Calculated properties

perovskite-type BaTiO3/BaSnO3 superlattice with (111) interfaces, 1 and 1 cation planes in turn, stress-free, space group Fm-3m
functional: r²SCAN+rVV10
remark: not checked against measurements
mean barium–ligand distance: 2.865 Å
minimum bond length around Ba: 2.865 Å
ECoN(Ba): 12.0
maximum displacement of barium atoms from their ideal sites: 0.00 Å
mean tin–ligand distance: 2.074 Å
minimum bond length around Sn: 2.074 Å

a (001) superlattice of perovskite BaTiO3 and BaZrO3, 1 and 1 cation planes in turn, stress-free, space group Amm2
functional: r²SCAN+rVV10
remark: not checked against measurements
mean barium–ligand distance: 2.903 Å
minimum bond length around Ba: 2.821 Å
ECoN(Ba): 11.8
maximum displacement of barium atoms from their ideal sites: 0.12 Å
mean titanium–ligand distance: 1.909 Å
minimum bond length around Ti: 1.843 Å